Crystal, Symmetry, System, Theory, Remark, Maximum zone-center phonon frequency (no LO-TO splitting) [cm⁻¹]
Hg2SSe, #156, -, PET-OMat-S (machine-learned potential), without LO-TO splitting, 223
BaSrTi2O6, #8, -, rigid-ion Morse (force field), doubtful; without LO-TO splitting, 697
HfOs, Pm-3m, +2% biaxial strain in the (111) plane, DFT (PBE), without LO-TO splitting, 154
SnSi3, #160, "uniaxial [11-20] strain of +1.5%, laterally clamped", GFN1-xTB (tight binding), without LO-TO splitting, 450